Calculated properties

orthorhombic Ru5VTa2 (Pbam, #55) by PET-OMat-S (machine-learned potential) => isotropic shear modulus μ (Hill approximation) 108.8 GPa, E_VRH 285.8 GPa, ν (Hill average) 0.313, longitudinal wave velocity of the polycrystalline aggregate 5.584 km/s, isotropic aggregate V_S 2.913 km/s, θ_D from the mean sound velocity 394.7 K
Hf4MoGe3 (I4/mcm) by r2SCAN+SOC => density of states N(E) averaged over approximately E_F ± 0.4 eV 0.491 states/eV per atom
hexagonal SnZnY (P6_3/mmc, #194), As atom occupying a Sn lattice site (As_{Sn}), 1 in 12 by GGA-PBEsol => density of states N(E) averaged over approximately E_F ± 0.4 eV 0.242 states/eV per atom
tetragonal GaBa3O5 (I4/mcm, #140), neutral O vacancy (V_{O}) (6-fold site), 36-atom cell, from the pure elements by r2SCAN+rVV10 => formation energy 0.5 eV
trigonal Sn6PtSr2(0001) surface (P-3m1, #164), 6.0 Å film by r2SCAN+SOC => electron work function 3.5 eV
orthorhombic SnCu2SeTe2 (Cmc2_1, #36) by r²SCAN => 589 nm reflectivity 31.83 %, refractive index n (λ = 589 nm) 2.832, imaginary refractive index (589 nm) 1.390, refractive index n (λ = 193 nm) 2.004, imaginary refractive index (193 nm) 2.076
monoclinic IrCuS2(110) surface (P2_1/m, #11), 12.2 Å film by HSE12 => calculated bandgap 2.1 eV
tetragonal GaPd4Y5 (P4/mmm, #123) by r2SCAN+SOC (remark: doubtful: it includes the strain energy of another functional's geometry) => enthalpy of formation -0.9 eV per atom